DFT results

[ωB97M-V//r2SCAN+rVV10] SnO2 (rutile, P4₂/mnm, clean (110) surface), ligand transfer O* + Hhfac → O-H* + hfac*, which hands hfac to a top Sn atom (originally bonded to 5 O), surface unit cell of 1.29 nm² (remark: not checked against measurements; a lower path may exist; sensitive to the slab's thickness): intrinsic barrier from the adsorbed state = 0.10 eV, transition-state energy vs. reactants at infinite separation = -1.72 eV, energy barrier for the back reaction = 1.69 eV, E_a,overall (largest rise from any state to a later one) = 0.10 eV
[LDA] rutile TiO2 with 2 Sc for Ti and 1 O vacancy in 8 formula units, lowest arrangement found, (001) film at +2% biaxial strain, space group Imm2, the ideal rutile cell's axes a ≤ b (remark: the same calculation in PBEsol on the r2SCAN+rVV10 structure missed its lab check): a-axis high-frequency permittivity ε_∞ = 5.73, relative permittivity at optical frequencies for E ∥ b = 5.73, ε_∞ along c = 6.50
[LAK on r2SCAN geometries] amorphous InGaZnO_x (In/Ga/Zn molar ratio 3/1/2), In atom (neighbours O at 2.12, 2.12, 2.20 and 2.20 Å; H at 1.84 Å; nearest metal Ga at 3.19 Å; 1.84 Å from the defect) at an O vacancy holding two H (charge +2; as one H on metal and a hydroxyl; the missing O was bonded to 2 In, 1 Ga and 1 Zn; nearest metals In at 2.0 Å, In at 2.2 Å, Ga at 2.2 Å, Zn at 2.9 Å and Ga at 3.4 Å) (remark: such values missed their lab check, which had only other elements; a learned potential made the glass): ¹¹⁵In quadrupolar coupling constant C_Q = -156 MHz, EFG tensor asymmetry = 0.57
[DD-RSH-CAM] monoclinic ZrO2 (P2_1/c), substitutional Pt on the Zr site (Pt_Zr) (remark: spin-orbit coupling matters here, and is left out; less sure for a partly filled d or f shell; a charge may not be stable; the carriers may be the host's own): ε(+/2+) − E_v = 0.01 eV, E_c − ε(+/2+) = 6.28 eV
[PBEsol + Boltzmann transport with a constant mean free path] Bi4I (C2/m), r²SCAN geometry, b < c < a setting (remark: not checked against measurements; without dispersion, so weakly bound layers or chains may lie too far apart): orbital MR (B ⊥ I, Bλ = 100 T nm, three-axis average) = 6.1 %, orbital MR (B ⊥ I, Bλ = 1000 T nm, three-axis average) = 120 %, orbital LMR at B × MFP = 100 T nm (mean of three axes) = 4.0 %, orbital LMR at B × MFP = 1000 T nm (mean of three axes) = 62 %
[B2GP-PLYP-D3(BJ)//ωB97X-D3(BJ)] the gas-phase dissociative ionization e⁻ + Pt(PMe3) → Pt + PMe3⁺ + 2 e⁻ (remark: not checked against measurements; includes a large, rough spin-orbit shift; a ground state's spin is unsure): 0 K thermochemical threshold energy = 11.17 eV
[transition-state theory on ωB97M-V//r2SCAN+rVV10] methylated amorphous SiO2 with 2.8 × 10¹⁴ Si-CH3/cm² and 1.4 × 10¹⁴ OH/cm² (SiOCH model), reaction Ru(tmm)(CO)3 → Ru(tmm)(CO)2* + CO (Ru(tmm)(CO)3 = tricarbonyl(trimethylenemethane)ruthenium) at a full inhibitor layer of HCOOH (bound by HCOOH + OH* → CHO2* + H2O; 1.4 per nm²), less one molecule per cell,, 1.45 nm² supercell, gas pressure 10 Pa (remark: not checked against measurements; an unconfirmed saddle; one patch of a glass that a learned potential made; the slab may have a lower form; with estimated vibrations): log10 of net reaction events per site per second at 150 °C, disregarding competing reactions = -14.1, log10 of net reaction events per site per second at 250 °C, disregarding competing reactions = -11.5, log10 of net reaction events per site per second at 350 °C, disregarding competing reactions = -9.7
[PBEsol + Boltzmann transport with a constant mean free path] ScRhSi (Pnma), geometry optimized at the r²SCAN level, axis convention b < a < c (remark: not checked against measurements): orbital MR (B ⊥ I, Bλ = 100 T nm, three-axis average) = 0.51 %, orbital MR (B ⊥ I, Bλ = 1000 T nm, three-axis average) = 22 %, orbital LMR at B × MFP = 100 T nm (mean of three axes) = 0.20 %, orbital LMR at B × MFP = 1000 T nm (mean of three axes) = 8.2 %
[HSE06] an O vacancy with added H near the interface of amorphous Al2O3 on bixbyite In2O3(001), 5.2 Å into the amorphous Al2O3 from interface 1 (remark: one site in one model; a nearby site is lower; a lower state of another sort isn't counted; a lower structure may be missing; the passivant doesn't stay bonded at the defect; includes a wider rearrangement of the stack; not checked against measurements): E_b(H) at constant q = +2 (vs. free H atom, E_b > 0 means bound) = 2.35 eV, binding energy with respect to free atomic hydrogen (positive if bound) for E_F at the valence band edge of bixbyite-type In2O3 = 8.44 eV, E_bind(H) (isolated-atom reference, exothermic positive, E_F at midgap of bixbyite In2O3) = 7.14 eV
[ωB97X-D3(BJ)] gaseous C6H5Br, name: bromobenzene: zero-point vibrational energy (ZPVE) = 2.487 eV
[rev-vdW-DF2] reaction CH2C(CH)O* + O* → CH2C(C)O* + OH* on the Ru(0001) surface (remark: this method missed its lab check): barrier height from the separately adsorbed reactants = 1.52 eV
[harmonic transition-state theory on rev-vdW-DF2] reaction N2* → 2 N* on Al-terminated θ-CuAl2(001) (remark: this method missed its lab check on barriers; the surface itself rearranges): log10 of the forward rate coefficient in s⁻¹ at 200 °C = 6.0, log10 of the forward rate coefficient in s⁻¹ at 300 °C = 7.2, log10 of the forward rate coefficient in s⁻¹ at 400 °C = 8.1
[r2SCAN on HSE06 geometries] alpha-Al2O3 (R-3c), substitutional As on the O site (As_O), charge 0, spin 1/2, about C2 symmetry, nucleus: Al with 5 O at 1.78 to 2.18 Å, 2.28 Å from the atom with the most spin, mean of 2 alike (remark: the isotropic part lacks core polarization): isotropic component of the aluminum-27 hyperfine interaction = 67.7 MHz, axial part b of the aluminum-27 hyperfine interaction (A∥ = A_iso + 2b) = 6.58 MHz
[ωB97X-D3(BJ)] the gas-phase ligand exchange Pt(acac)2 + Zn(C2H5)2 → Pt(C2H5)(acac) + Zn(C2H5)(acac), acac: acetylacetonate (remark: a species has a lower, rearranged form): S(products) − S(reactants) at 298 K and 1 bar = 19.5 J/(mol K), zero-point energy difference (products minus reactants) = -6.4 kJ mol⁻¹
[rev-vdW-DF2] reaction Ti(C6H6)2(g) + Al(CH3)3(g) + 39/2 H2(g) → TiAl(s) + 15 CH4(g) (remark: this method missed its lab check, putting depositions too far uphill): electronic energy change of the reaction, ΔE = -15.44 eV, reaction Gibbs energy at 200 °C with all gaseous species at partial pressures of 1 bar = -9.13 eV, reaction Gibbs energy at 300 °C with all gaseous species at partial pressures of 1 bar = -8.44 eV, reaction Gibbs energy at 400 °C with all gaseous species at partial pressures of 1 bar = -7.69 eV
[ωB97M-V//ωB97X-D3(BJ)] gaseous CH2FI, name: fluoroiodomethane (remark: not checked against measurements): electron affinity (adiabatic, anion in loosely held pieces) = 0.99 eV
[r2SCAN+rVV10] Hf0.5Zr0.5O2 (polar orthorhombic Pca2₁) doped with La on 6.25% of the cation sublattice and charge-balanced by vacancies on 1.56% of O sites, (001) thin film under +1% biaxial strain, one quasirandom Hf15Zr15La2O63 supercell: La effective coordination number = 6.6, average bond length l_av of La = 2.401 Å, Hf effective coordination number = 6.6, average bond length l_av of Hf = 2.139 Å, Zr effective coordination number = 6.5, average bond length l_av of Zr = 2.147 Å
[harmonic transition-state theory on RPBE//rev-vdW-DF2] reaction Rh(cod)(Cp)* → Rh(Cp)* + cod* on Rh(111) precovered with 5.1 O per nm², 1.57 nm² cell, cod: 1,5-cyclooctadiene (remark: any barrier to entering the layer is left out; DFT didn't follow the whole path; may be too fast, as any rise to the separated fragments isn't counted): log10 of the reactive sticking coefficient at 300 °C, neglecting site blocking by the layer = -24.9
[harmonic transition-state theory on r2SCAN+rVV10//rev-vdW-DF2] reaction Cu(hfac)2* → Cu(hfac)* + hfac* on Cu(111), hfac: hexafluoroacetylacetonate (remark: the same calculation in rev-vdW-DF2 missed its lab check on barriers): log10 of the forward rate coefficient in s⁻¹ at 200 °C = 11.4, log10 of the forward rate coefficient in s⁻¹ at 300 °C = 11.6, log10 of the forward rate coefficient in s⁻¹ at 400 °C = 11.8, log10 of the site-normalized backward rate constant in s⁻¹ at unit coverages, 300 °C = 11.3, log10 γ at 300 °C, γ = reaction probability per gas-surface collision = 0.0
[HSE06] β-Si3N4, P–P defect pair (P_Si–P_Si), charge +1, spin 1/2, about C1 symmetry, nucleus: N with 1 P at 1.69 Å and 2 Si at 1.72 to 1.76 Å, 1.69 Å from the atom with the most spin (remark: this charge is never the stable one): local p-channel spin population (PAW-sphere projection) = 0.046 electrons
[LAK + defect scattering theory] NiSi (Pnma), Pt on Ni's site (remark: not checked against measurements): orientationally averaged specific residual resistivity (dilute limit) = 1.98 μΩ cm per at.%
[harmonic transition-state theory on r2SCAN+rVV10//rev-vdW-DF2] NbF2* + H* -> NbF* + HF* step on the Si-terminated NbSi2(10-12) slab (remark: the same calculation in rev-vdW-DF2 missed its lab check on barriers; the surface itself rearranges; the saddle is only one stage's, and another may be higher; DFT didn't follow the whole path; the saddle is mainly another motion than the bond's breaking): base-10 logarithm of the per-site forward rate constant in s⁻¹ at 200 °C and unit coverages = -4.6, base-10 logarithm of the per-site forward rate constant in s⁻¹ at 300 °C and unit coverages = -1.4, base-10 logarithm of the per-site forward rate constant in s⁻¹ at 400 °C and unit coverages = 0.8
[transition-state theory on PBE0-D3(BJ) with Lindemann falloff] gas-phase reaction Zn(C2H5)(acac) → Zn(C2H5)(CH3) + CH3C(O)CHCO, acac: acetylacetonate (remark: the same calculation in ωB97M-V missed its lab check on main-group rates; a bond opens before this saddle, over an unknown barrier): upper-limit log10 k (k in s⁻¹) at 300 °C with 100 Pa of N2 as bath gas = -8.5
[PBE0-D3(BJ)//ωB97X-D3(BJ)] the gas-phase dissociation SiCl2(C2H4) → SiCl2 + C2H4 (remark: not checked against measurements): D_0 = 1.16 eV
[HSE06 on r2SCAN geometries] amorphous InGaZnO4, O atom (bonded to 2 In and 2 Zn; 2.97 Å from the defect) at an O vacancy holding two H (charge 0; as two H on metals; the missing O was bonded to 1 In, 1 Ga and 1 Zn; nearest metals Ga at 1.8 Å, Zn at 2.2 Å, In at 2.3 Å, Zn at 2.8 Å and Ga at 3.6 Å) (remark: such values missed their lab check; a learned potential made the glass; includes a lasting rearrangement of the glass): ¹⁷O quadrupole coupling C_Q (eQV_zz/h) = -1.70 MHz
[HSE06 ΔSCF on r2SCAN+rVV10 geometries] gaseous vinyltrimethylsilane (SiMe3(vinyl)), Si atom (bonded to 4 C), isolated molecular species: Si 2p3/2 binding energy (referenced to the vacuum level, calibrated to one measured line) = 105.76 eV, Si 2p3/2 XPS peak shift in binding energy, referenced to Si with 4 bonded H neighbours in SiH4 vapour = -1.34 eV
[PBEsol on HSE06 geometries] AlN, substitutional C on the Al site (C_Al), charge -2, spin 1/2, about Cs symmetry, nucleus: Al with 4 N at 1.86 to 1.90 Å, 2.95 Å from the atom with the most spin, mean of 2 alike (remark: this charge is never the stable one): ²⁷Al quadrupolar coupling constant = -2.28 MHz, Voronoi atomic spin population ρ = 0.013 electrons
[ωB97M-V/SMD//B3LYP-D4] aqueous cleavage of the Si-Cl bond of Si(OSiH3)2(OH)-Cl (a cluster model of SiO2 with leftover Cl) by F⁻, with 3 extra explicit water molecules and 1 M etchant, via an associative route (remark: this method missed its lab check): gas-phase electronic energy component of the Gibbs free energy of activation at 25 °C = -142.2 kJ mol⁻¹, implicit-solvent correction to the activation free energy at 25 °C = 85.6 kJ mol⁻¹, zero-point correction to the Gibbs free energy barrier at 25 °C = 15.7 kJ mol⁻¹, finite-temperature enthalpy correction to the Gibbs free energy barrier (without ZPVE) at 25 °C = -5.6 kJ mol⁻¹, entropy correction (-TΔS) to the Gibbs activation energy at 25 °C = 69.6 kJ mol⁻¹
[r2SCAN-D4//ωB97X-D3(BJ)] gas-phase dissociation RhCp(C2H4)2 → Rh(C2H4)2 + Cp (remark: not checked against measurements): D_0 = 3.45 eV
[r2SCAN+rVV10//rev-vdW-DF2] CuAl (C2/m), (310) surface, outer planes as cut: Cu/Al/Cu/Al at depths of 0.0/0.2/0.6/0.9 Å, axes: 12.1 × 4.1 × 6.9 Å (remark: not checked against measurements): work function = 4.71 eV
[ωB97M-V//ωB97X-D3(BJ)] gaseous SnF4(PH3), name: tetrafluoro(phosphine)tin (remark: not checked against measurements): VIE = 11.98 eV, AIE (cation is a loosely bound fragment complex) = 9.96 eV, E(neutral) − E(anion) with both at the neutral equilibrium geometry = 0.59 eV, electron affinity (adiabatic, anion in loosely held pieces) = 2.12 eV, E(neutral) − E(anion) at the optimised anion geometry (weakly bound fragments) = 4.19 eV
[r2SCAN] O at the coincidence interface of Ir(111) with O-terminated α-quartz SiO2(0001), one impurity atom per 0.83 nm², near-coincidence match of 13:4 surface cells, in-plane rotation 13.9°, misfit accommodated by straining SiO2 -0.4% and -0.4% (remark: not checked against measurements; an idealized interface, with no sites tried inside the SiO2; the partner has distorted; the fracture surfaces are metastable; the bare oxygen-rich face may have a lower form): solute free-surface segregation energy, Ir fracture surface vs bulk Ir substitutional site (negative if favourable) = -3.73 eV